Crystal, Space group, Functional, Result
ScCoB₄, "Pbam, orthorhombic", r²SCAN, energy of formation -0.65 eV/atom
SrRhIr, Imma, r²SCAN, resistivity times mean free path along worst axis 16.6 ×10⁻¹⁶ Ω m²
PdCuZn₂, "P4/mmm, tetragonal", r²SCAN, plasma frequency 8.00 eV; rms Fermi velocity 9.85 ×10⁵ m/s; resistivity times mean free path 7.85 ×10⁻¹⁶ Ω m²; lowest plasma frequency 7.77 eV; highest plasma frequency 8.44 eV; resistivity times mean free path along best axis 7.84 ×10⁻¹⁶ Ω m²
C₆H₈N₂O₆, "P1̄, triclinic", r2SCAN+rVV10, elastic constant (C11) 61.8 GPa; elastic constant (C12) 21.6 GPa; elastic constant (C13) 22.6 GPa; elastic constant (C22) 34.2 GPa; elastic constant (C23) 9.8 GPa; elastic constant (C33) 21.4 GPa
Y₄Bi₃As, "Cmmm, orthorhombic", r2SCAN+rVV10, interband ε2 (0.5 eV) 6.5; interband ε2 (0.75 eV) 1.9; interband ε2 (1 eV) 9.5; interband ε2 (1.25 eV) 15; interband ε2 (1.5 eV) 13; interband ε2 (2 eV) 12
Sr6NiRh, C2/m, r2SCAN+rVV10, elastic constant (C44) 9.4 GPa; elastic constant (C55) 14.5 GPa; elastic constant (C66) 9.7 GPa; elastic constant (C15) -3.1 GPa; elastic constant (C25) 0.7 GPa; elastic constant (C35) -1.4 GPa
ordered SrIn₀.₂₅Al₀.₇₅, "Pmm2, orthorhombic", r²SCAN, absorption of a small sphere in water (400 to 700 nm) 26 μm²/μm³; absorption of a small sphere in water (700 to 1350 nm) 8.3 μm²/μm³
Sr₂Mg₂As₃, "C2/m, monoclinic", r2SCAN+rVV10 shifted to the HSE06 gap, calculated onset above band gap 0.51 eV; onset of direct absorption at 10 per μm 2.22 eV; direct absorption at 589 nm 7.5 per μm; efficiency of an ideal solar cell 0.5 μm thick by direct absorption 21.8 %